Simulation summary

## orthorhombic SnSc2Te4 (Pnma, #62)
r²SCAN+rVV10 results
mass per unit volume: 5.66 g/cc
energy relative to competing phases: 37 meV/atom
energy of cohesion: 4.20 eV per atom

## monoclinic Y5TlTe5 (Cm, #8)
r2SCAN results
enthalpy of formation: -1.44 eV per atom

## orthorhombic SrScO4B (Pnma, #62)
G0W0 with spin-orbit coupling results
calculated electronic band gap: 7.18 eV

## orthorhombic Sr2Si (Pnma, #62)
DD-r²SCANH with spin-orbit coupling results
calculated electronic band gap: 0.93 eV

## monoclinic La2BC (C2/m, #12)
r2SCAN results
magnetization M: 0.00 Bohr magnetons per atom

## orthorhombic AlZnAsS (Pmn2_1, #31)
DD-RSH-CAM with spin-orbit coupling results
calculated minimum direct energy gap less the fundamental gap with the dielectric-dependent range-separated hybrid DD-RSH-CAM: 0.03 eV

## trigonal SnHgTeO6 (P-31c, #163)
Boltzmann equation in r²SCAN results
wave-like tunneling fraction of the lattice thermal conductivity at 300 K from the Boltzmann transport equation with r2SCAN: 5.67 %
lattice thermal conductivity anisotropy ratio κ_max/κ_min at 300 K (BTE, r2SCAN): 1.73
smallest principal value of the lattice thermal conductivity tensor at 300 K from the Boltzmann transport equation with r²SCAN: 3.03 W/m-K
r2SCAN Boltzmann-equation mean phonon linewidth relative to frequency at 300 K: 1.30 %
isotropic average of the lattice thermal conductivity at 300 K at the r2SCAN level: 4.5 W/m-K

## orthorhombic In2PbO5 (Cmcm, #63)
r2SCAN results
B0: 140 GPa

## MgSn (P4/mmm), (201) surface
r2SCAN results
γ_surf: 0.49 J/m2

## hexagonal Rh6CaAs4 (P-6m2, #187)
r2SCAN results
magnetization M: 0.00 Bohr magnetons per atom

## orthorhombic V2Sb24O41 (P222, #16)
r2SCAN results
mass per unit volume: 5.99 g/cc
energy relative to competing phases: 65 meV/atom
energy of cohesion: 4.25 eV per atom

## orthorhombic Sb2Te3 (Pnma, #62), (301) facet
r²SCAN+rVV10 results
γ_surf: 0.25 J/m2